Simulation summary

With r2SCAN+rVV10, we obtain for Au2UTe6 [No. 129] a maximum local magnetic moment of 2.59 μB, a μ_0M_s of 0.00 T, an abs((N_↑ − N_↓)/(N_↑ + N_↓)) at EF of 0.00 % and an energy of the lowest non-ferromagnetic order relative to the ferromagnetic state of -263 meV per magnetic atom.